Q: What does DFT (r2SCAN) give for the (0001) surface of cesium cobalt oxide CsCo4O8 (P63/mmc)?
A: The surface energy γ is 0.3 J m-2.

Task: estimate the r²SCAN+rVV10 result for the Zn2Be8Se7S3(10-1) surface (P1).
Answer: surface energy γ 0.7 J m-2

Q: What does DFT (r2SCAN) give for the Ba8HfIr4Ta3O24(110) surface (Pm-3m)?
A: The surface energy γ is 1.6 J m-2.

Q: What does DFT (r2SCAN) give for the AgSbO3(010) surface (Cmcm)?
A: The surface energy γ is 0.7 J m-2.